compound	case	theory	remark	segregation energy E_seg, referenced to the lowest-energy site in bulk Mo (negative means segregation is favorable) [eV]
bcc Mo Σ33 (33.6°) asymmetric grain boundary (-2 -13 5)/(-3 -3 2) with an O interstitial	90 sites prescreened with a machine-learned potential, this one at rank 47 from the most stable, 0.72 solute atoms per square nanometre	r2SCAN	not checked against measurements	-1.07